Computed values

Formula; Symmetry; Method; Atomic volume [A^3/atom]
Al2S3; I41md; vdW-DF2; 25.3